Calculated properties

r2SCAN+rVV10 shifted to the HSE06 gap run on C10H10N2O8S2Zn [P-1, #2] finished: direct-transition absorption onset at α = 1 × 10⁴ cm⁻¹ = 3.92 eV, computed optical absorption onset relative to Eg = 0.01 eV, direct-transition absorption onset at α = 10 × 10⁴ cm⁻¹ = 4.21 eV, direct absorption coefficient at 589 nm = 0.00 per μm, limiting efficiency of a 0.5-micrometre-thick solar cell based on the direct absorption spectrum = 0.1 %
DFT (r2SCAN) run on YTiZn2 [P4/mmm, #123] finished: total magnetic moment per atom = 0.00 μB per atom